{"compound": "CH₃C(C)NH adsorbate on Rh(111)", "method": "RPBE//rev-vdW-DF2", "remark": "the same calculation in rev-vdW-DF2 missed its lab check", "formation energy (against CH4(g), NH3(g) and H2(g)) [eV]": 4.02}
{"compound": "glassy In₂O₃", "system": "O atom (bonded to 4 In; 3.77 Å from the defect) at interstitial H (charge +1; as a hydroxyl; nearest metals In at 2.9 Å, In at 2.9 Å, In at 2.9 Å, In at 3.1 Å and In at 3.1 Å)", "method": "r²SCAN", "remark": "such values missed their lab check; a learned potential made the glass", "quadrupole coupling C_Q of ¹⁷O [MHz]": 1.09, "field-gradient asymmetry η": 0.50}
{"compound": "a-InGaZnO₄ model prepared by cooling at 3 K/ps", "system": "Zn atom (neighbours O at 1.97, 2.00, 2.03 and 2.06 Å; nearest metal Zn at 2.78 Å), quenched sample no. 4, free of defects", "method": "LAK ΔSCF on r²SCAN geometries", "remark": "not checked against measurements; a learned potential made the glass", "core-level Zn 2p binding-energy shift (relative to its element's mean in the defect-free film) [eV]": 0.30}
{"compound": "BuOH adsorbed on Si0.5Ge0.5(100)-(2×1), with one H on each dimer atom", "system": "adsorbed as the whole molecule, 0.82 per square nanometre", "method": "RPBE-D3//r²SCAN+rVV10", "remark": "not checked against measurements; one random arrangement of the alloy", "adsorption energy (negative if bound) [eV]": -0.38}
{"compound": "wurtzite-structure (B4) CoO(0001) with 5.7 bridging OH per nm², standing in for the native oxide of cobalt", "system": "reaction MoCl5 → MoCl4* + Cl* at a full inhibitor layer of butanethiol (bound by BuSH + OH* → C4H9S* + H2O; 5.7 per nm²), lateral cell area: 1.40 nm²", "method": "r²SCAN+rVV10", "remark": "not checked against measurements; a surface atom is drawn up, over an unknown barrier; other bonds change too", "reaction energy (from the separated reactants to the adsorbed products) [eV]": -0.53}
{"compound": "clean (110) facet of W", "system": "reaction Al(iBu)3 → Al(iBu)2* + iBu* (Al(iBu)3 = triisobutylaluminium), 1.48 nm² slab cell, gas phase at 10 Pa", "method": "transition-state theory on optB88-vdW//r²SCAN+rVV10", "remark": "r2SCAN+rVV10 missed its lab check on sticking probabilities", "log10 of the net rate per site in s⁻¹, ignoring competing reactions (150 °C)": 4.3, "log10 of the net rate per site in s⁻¹, ignoring competing reactions (250 °C)": 4.2, "log10 of the net rate per site in s⁻¹, ignoring competing reactions (350 °C)": 4.2, "log10 of the net rate per site in s⁻¹, ignoring competing reactions (450 °C)": 4.1}
{"compound": "cubic SrTiO3", "space_group": "Pm-3m", "system": "interstitial W", "method": "r²SCAN with HSE06 band edges", "remark": "a lower state may be missing; an unsure finite-size correction; such peaks were too low in GaN", "emission peak if radiative (hole capture at charge +5) [eV]": 1.17}
{"compound": "TiHF₃* + H* → TiF₃* + H₂* on Al-terminated Al₃Ti(110)", "method": "harmonic transition-state theory on rev-vdW-DF2", "remark": "this method missed its lab check on barriers; the saddle is only one stage's, and another may be higher; DFT didn't follow the whole path", "log10 of the forward rate constant in s⁻¹ (200 °C, per site at unit coverages)": 4.5, "log10 of the forward rate constant in s⁻¹ (300 °C, per site at unit coverages)": 6.1, "log10 of the forward rate constant in s⁻¹ (400 °C, per site at unit coverages)": 7.2, "log10 of the backward rate constant in s⁻¹ (300 °C, per site at unit coverages)": 8.6}
{"compound": "a-SiO₂ (4.1 OH/nm²)", "system": "tricarbonyl(1,3-cyclohexadiene)ruthenium adsorbed on a full inhibitor layer of acetic acid (bound by AcOH + OH* → C2H3O2* + H2O; 3.4 per nm²), less one molecule per cell,, 1.45 nm² slab cell, gas phase at 10 Pa", "method": "transition-state theory on ωB97M-V//r²SCAN+rVV10", "remark": "not checked against measurements; one patch of a glass that a learned potential made; the slab has a lower form; with estimated vibrations", "log10 of the equilibrium fractional coverage by the intact molecule, ignoring reactions (250 °C)": -7.7}
{"compound": "the aqueous half-reaction [Pd(OH)3(H2O)3]⁺ + 2 H⁺ + 2 e⁻ ⇌ [Pd(OH)(H2O)3]⁺ + 2 H2O", "method": "PBE0-D3(BJ)/SMD//B3LYP-D4 with 12 explicit outer waters", "remark": "the method's mean absolute error on like measurements is 0.19 V", "standard reduction potential vs SHE [V]": 1.56}
{"compound": "amorphous mixed oxide of indium, gallium and zinc in the atomic proportions 3:1:2", "system": "In atom (neighbours O at 2.13, 2.17, 2.20, 2.20, 2.26 and 2.27 Å; nearest metal Zn at 3.18 Å; 4.9 Å from the defect) at an O vacancy holding one H (charge 0; as H on metal; the missing O was bonded to 3 In; nearest metals In at 2.0 Å, In at 2.2 Å, In at 2.4 Å, Zn at 3.4 Å and Zn at 3.5 Å)", "method": "r²SCAN", "remark": "a learned potential made the glass; it may ionize in a larger cell; this form is never the stable one in HSE06", "net s spin on the atom (in its PAW sphere) [electrons]": 0.003, "net p spin on the atom (in its PAW sphere) [electrons]": 0.000, "net d spin on the atom (in its PAW sphere) [electrons]": 0.000}
{"compound": "gas-phase reaction Ta(NtBu)(NMe2)3 + H2 → Ta(NtBu)H(NMe2)2 + HNMe2", "method": "ωB97M-V//PBE0-D3(BJ)", "remark": "not checked against measurements", "activation enthalpy at 298 K (one step, from separated reactants) [kJ/mol]": 109.3, "Gibbs energy of activation at 298 K and 1 bar (one step, from separated reactants) [kJ/mol]": 142, "Gibbs energy of activation at 500 K and 1 bar (one step, from separated reactants) [kJ/mol]": 166, "Gibbs energy of activation at 700 K and 1 bar (one step, from separated reactants) [kJ/mol]": 190}
{"compound": "one Cu adatom on TiN(111) fully covered with NH at the bulk-continuation N sites", "system": "not reacted with the substrate", "method": "r²SCAN+rVV10", "remark": "this method missed its lab check; an idealized termination", "binding energy against the free atom (positive if bound) [eV]": 2.08}
{"compound": "near-interfacial O_i defect in an a-Al₂O₃/a-InGaZnO₄ stack", "system": "3.9 Å into the amorphous InGaZnO4 from interface 1, bonded to 1 Ga + 2 O at charge +2, bonded to 1 Ga + 2 In at charge -2", "method": "r²SCAN", "remark": "one site in one model; the glass itself may hold the carrier; the same calculation in HSE06 missed its lab check", "transition level above valence band of amorphous InGaZnO4 (0/-2) [eV]": 0.78}
{"compound": "Si-O scission by HOAc (aqueous, SiO₂ modeled as the cluster Si(OH)₃-OSi(OH)₃)", "system": "3 added explicit waters, c(etchant) = 1 mol/L, along the associative path", "method": "ωB97M-V/SMD//B3LYP-D4", "remark": "this method missed its lab check; the change with temperature is unreliable", "Gibbs energy barrier at 80 °C (largest rise from the reactants or any minimum reached first) [kJ/mol]": 84.7, "log10 of the Eyring rate per bond in s⁻¹ (80 °C, 1 mol/L of etchant)": 0.3}
{"compound": "amorphous In-Ga-Zn oxide (In:Ga:Zn = 2:2:1)", "system": "In atom (bonded to 5 O at 2.05 to 2.57 Å), defect-free, quenched sample 2", "method": "r²SCAN", "remark": "such values missed their lab check, which had only other elements; a learned potential made the glass", "quadrupole coupling C_Q of ¹¹⁵In [MHz]": 256, "field-gradient asymmetry η": 0.52}
{"compound": "atomic H adsorbed on Ir(111) precovered with 6.8 I per nm²", "system": "1.03 nm² cell", "method": "rev-vdW-DF2", "net Bader charge on the adsorbate [e]": -0.06, "work function change on adsorption [eV]": 0.02, "highest harmonic wavenumber of the adsorbate [cm-1]": 1441}
{"compound": "orthorhombic Si₂Zr", "space_group": "Cmcm", "system": "substitutional Pt (Pt_Zr) in the off-centre configuration", "method": "LAK + defect scattering theory", "remark": "not checked against measurements", "residual resistivity in the dilute limit (averaged over directions) [μΩ cm per at.%]": 75.5}
{"compound": "diamond cubic Si", "space_group": "Fd-3m", "system": "S on Si's site next to interstitial N, charge +1, Cs symmetry, local vibrational mode: the 2nd highest of 3", "method": "RPBE at r²SCAN's lattice", "harmonic wavenumber (64-site cell, one k-point) [cm-1]": 682}
{"compound": "orthorhombic NiSi", "space_group": "Pnma", "system": "vanadium-for-Ni substitution", "method": "GGA-PBEsol", "remark": "not checked against measurements", "formation energy relative to that of V's most stable site (extreme Ni-rich limit, where a native defect costs no energy) [eV]": 0.70, "formation energy relative to that of V's most stable site (extreme Si-rich limit, where a native defect costs no energy) [eV]": 0.00, "formation energy relative to that of V's most stable site (chemical potentials midway between their two extremes) [eV]": 0.00}
{"compound": "amorphous oxide of Ga and Zn in the atomic ratio 1:5", "system": "O atom (bonded to 1 Ga and 3 Zn; 2.89 Å from the defect) at an O vacancy holding one H (charge -1; as H on metal; the missing O was bonded to 4 Zn; nearest metals Zn at 1.7 Å, Zn at 2.1 Å, Zn at 2.2 Å, Zn at 2.7 Å and Ga at 3.1 Å)", "method": "HSE06 on r²SCAN geometries", "remark": "such values missed their lab check; a learned potential made the glass; it may ionize in a larger cell; metals trap two of the electrons, and in HSE06 such forms are almost never as stable as charge +1; the sign means little, as η is near 1", "quadrupole coupling C_Q of ¹⁷O [MHz]": 2.63}
{"compound": "product complex of the gas-phase ligand exchange SiH2Cl2 + Al(N(CH3)2)3 → SiH2ClN(CH3)2 + Al(N(CH3)2)2Cl", "system": "spin singlet", "method": "r²SCAN-D4//ωB97X-D3(BJ)", "remark": "not checked against measurements", "enthalpy at 298 K relative to the separated reactants [kJ/mol]": -179.6}
{"compound": "a-HfO₂ (6.7 OH/nm²)", "system": "reaction C4H7O2* + H* → C3H8 + CO2* at a full inhibitor layer of butanoic acid (bound by nPrCOOH + OH* → C4H7O2* + H2O; 5.0 per nm²), lateral cell area: 1.19 nm²", "method": "rev-vdW-DF2//r²SCAN+rVV10", "remark": "r2SCAN+rVV10 missed its lab check on layers' densities and losses; a product that is written as adsorbed lies loose; one patch of a glass that a learned potential made; other bonds change too", "reaction energy (to the adsorbed products) [eV]": 1.19, "reaction energy (to the separated products) [eV]": 1.59, "desorption energy of the gaseous product [eV]": 0.40}
{"compound": "SiI₂(a) → SiI(a) + I(a) on the Si-terminated (111) face of CoSi₂", "method": "rev-vdW-DF2", "Si-I distance in the transition state (breaking bond) [Å]": 3.31, "magnitude of the transition state's imaginary frequency (rigid slab) [cm-1]": 15, "net Bader charge on the adsorbate in the transition state [e]": -0.14, "zero-point correction to the forward barrier [eV]": -0.01}
{"compound": "fluorite CaF₂", "system": "Hᵢ-O_F, most stable geometry for each charge state", "method": "DD-r²SCAN", "remark": "not checked against measurements", "relaxation volume (charge +1, Fermi level at the valence band top) [Å³]": 7.4, "relaxation volume (charge +1, Fermi level at the conduction band bottom) [Å³]": 18.8}
{"compound": "layered hexagonal phase of GaN with a lanthanum cation fraction of 16.7%, constrained to stay flat", "system": "lattice-matched in plane to wurtzite (0001), biaxially strained by -1%, one SQS supercell (Ga₄₀La₈N₄₈)", "method": "r²SCAN", "remark": "not checked against measurements", "energy relative to the wurtzite film [meV per formula unit]": 449.2}
{"compound": "indium-doped wurtzite GaN (33.3% of cation sites)", "system": "(0001) monodomain film, in-plane biaxial strain 0%, a single quasi-random Ga₃₂In₁₆N₄₈ configuration", "method": "r²SCAN", "remark": "not checked against measurements", "elastic constant C11 [GPa]": 301, "elastic constant C12 [GPa]": 123, "elastic constant C13 [GPa]": 96, "elastic constant C33 [GPa]": 324, "elastic constant C44 [GPa]": 77}
{"compound": "Ce-doped tetragonal ZrO₂ (P42/nmc) with 6.25% of the cation sites substituted", "system": "epitaxially strained to the (111) plane of the polar phase at -3% biaxial strain, in its own lowest-energy orientation, single Zr₃₀Ce₂O₆₄ SQS", "method": "r²SCAN+rVV10", "remark": "the tetragonal cell is distorted, and is tetragonal only on average", "effective coordination number of Ce": 7.3, "mean bond length of Ce [Å]": 2.295, "effective coordination number of Zr": 6.2, "mean bond length of Zr [Å]": 2.132, "effective coordination number of O": 3.2, "mean bond length of O [Å]": 2.143}
{"compound": "perovskite-phase SrHfO₃ with Al occupying 1 of the Hf sites and F occupying 1 of the O sites in 8 formula units", "system": "lowest-energy config. found, stress = 0, SG P1, pseudocubic a ≤ b ≤ c", "method": "LDA", "remark": "not checked against measurements; includes local shifts around the defects", "mean polar displacement of Hf along a [Å]": 0.000, "mean polar displacement of Hf along b [Å]": 0.006, "mean polar displacement of Hf along c [Å]": 0.029, "ionic polarization from formal charges [μC/cm²]": 2.4}
{"compound": "tetragonal (P42/nmc) phase of Hf₀.₅Zr₀.₅O₂ doped with Gd on 12.5% of cation sites, with 3.12% of the O sites vacant for charge compensation", "system": "epitaxially strained to the (001) plane of the polar phase at +2% biaxial strain, in its own lowest-energy orientation, single Hf₁₄Zr₁₄Gd₄O₆₂ SQS", "method": "r²SCAN", "remark": "the same calculation in r2SCAN+rVV10 missed its lab check; the tetragonal cell is distorted, and is tetragonal only on average", "mean static permittivity (at fixed strain)": 30.6, "static permittivity normal to the film (at fixed strain, with its fourfold axis in the film's plane)": 32.8, "lowest principal static permittivity (at fixed strain)": 24.1, "middle principal static permittivity (at fixed strain)": 30.8, "highest principal static permittivity (at fixed strain)": 36.9}
{"compound": "amorphous mixed oxide of indium, gallium and zinc in the atomic proportions 10:1:1", "system": "In atom (bonded to 5 O; 3.73 Å from the defect) at an O vacancy holding two H (charge +2; as one H on metal and a hydroxyl; the missing O was bonded to 3 In; nearest metals In at 1.8 Å, In at 2.3 Å, In at 2.3 Å, In at 3.2 Å and In at 3.6 Å)", "method": "r²SCAN", "remark": "such values missed their lab check, which had only other elements; a learned potential made the glass", "quadrupole coupling C_Q of ¹¹⁵In [MHz]": 330, "field-gradient asymmetry η": 0.33}
{"compound": "the aqueous cleavage of the Ti-N bond of Ti(OH)3-NHTi(OH)3 (a cluster model of the oxidised surface of a nitride of Ti) by HF2⁻", "system": "3 further explicit waters, etchant at 1 mol/L, a path on which the metal first binds the new group", "method": "ωB97M-V/C-PCM//B3LYP-D4", "remark": "this method missed its lab check; the metal has fewer neighbors than in many solids, so may react far more easily than its film; the metal may hold too few waters; ωB97M-V's barriers on metals are below measured ones; forms with a further bridge, which can be much lower, were left out", "Gibbs energy barrier at 25 °C (largest rise from the reactants or any minimum reached first) [kJ/mol]": 27.2, "log10 of the Eyring rate per bond in s⁻¹ (25 °C, 1 mol/L of etchant)": 8.0}